1. Pb2GeSn in R-3m: rev-vdW-DF2 formation energy 0.2 eV per atom